Computed values

| formula | system | functional | remark | result |
|---|---|---|---|---|
| a (111) superlattice of perovskite SrTiO3 and BaZrO3 | 2 and 2 cation planes in turn, stress-free, space group P1, pseudocubic axes a ≤ b ≤ c, single domain at 0 K and fixed strain | r²SCAN+rVV10 with PBEsol's Born charges and ε∞ | this method missed its lab check; functionals disagree on how polar it is; the cell is polar, so this may be a frozen ferroelectric's response; omits the quantum motion that keeps real SrTiO3 non-polar | permittivity between fields of ±1 MV/cm (normal to the layers) 109; polarization induced by 1 MV/cm (normal to the layers, in the stiffer sense) 9.38 μC/cm²; energy density stored at 1 MV/cm (normal to the layers, in the stiffer sense) 4.52 J/cm³; polarization induced by 1 MV/cm (normal to the layers, in the softer sense) 9.80 μC/cm²; energy density stored at 1 MV/cm (normal to the layers, in the softer sense) 4.77 J/cm³ |
| BaZrO₃ in the perovskite structure with 1 vacant Zr site and 2 vacant O sites for every 8 formula units | lowest-energy config. found, stress = 0, SG Pm, pseudocubic a ≤ b ≤ c, single domain, 0 K, const. strain | r²SCAN+rVV10 with PBEsol's Born charges and ε∞ | not checked against measurements; the cell is polar, so this may be a frozen ferroelectric's response | permittivity between fields of ±1 MV/cm (along a) 44.6; polarization induced by 1 MV/cm (along a, in the stiffer sense) 3.84 μC/cm²; energy density stored at 1 MV/cm (along a, in the stiffer sense) 1.90 J/cm³; polarization induced by 1 MV/cm (along a, in the softer sense) 3.88 μC/cm²; energy density stored at 1 MV/cm (along a, in the softer sense) 1.94 J/cm³ |
| Ruddlesden–Popper (RP) compound Ca₅Zr₄O₁₃ | mechanically clamped, single domain, 0 K, stress-free Cmc2_1 with a ≤ b along the ideal RP cell | r²SCAN+rVV10 with PBEsol's Born charges and ε∞ | not checked against measurements | permittivity between fields of ±1 MV/cm (along c) 27.7; polarization induced by 1 MV/cm (along c) 2.37 μC/cm²; energy density stored at 1 MV/cm (along c) 1.18 J/cm³ |
| BaTiO₃ (perovskite, 8 f.u. cell, 1 Y in place of Ti, 1 F in place of O) | most favorable arrangement found, cell and ions relaxed, space group P1, pseudo-cubic axes with a ≤ b ≤ c, monodomain fixed-strain response at 0 K | r²SCAN+rVV10 with PBEsol's Born charges and ε∞ | this method missed its lab check; the cell is polar, so this may be a frozen ferroelectric's response | permittivity between fields of ±1 MV/cm (along a) 37.1; polarization induced by 1 MV/cm (along a, in the softer sense) 3.58 μC/cm²; energy density stored at 1 MV/cm (along a, in the softer sense) 1.90 J/cm³ |
| TiO₂/HfO₂ superlattice (anatase structure, (100) orientation) | 2 and 2 cation planes in turn, stress-free, space group Pmna, the ideal anatase cell's axes, single domain at 0 K and fixed strain | LDA | the same calculation in r2SCAN+rVV10 missed its lab check; functionals give different space groups | permittivity between fields of ±1 MV/cm (normal to the layers) 23.7; polarization induced by 1 MV/cm (normal to the layers) 2.01 μC/cm²; energy density stored at 1 MV/cm (normal to the layers) 1.01 J/cm³ |
| perovskite SrHfO3 with 1 Na for Sr and 1 F for O in 8 formula units | lowest arrangement found, stress-free, space group Pm, pseudocubic axes a ≤ b ≤ c, single domain at 0 K and fixed strain | r²SCAN+rVV10 with PBEsol's Born charges and ε∞ | not checked against measurements | permittivity between fields of ±1 MV/cm (along a) 27.4; polarization induced by 1 MV/cm (along a, in the stiffer sense) 2.31 μC/cm²; energy density stored at 1 MV/cm (along a, in the stiffer sense) 1.13 J/cm³ |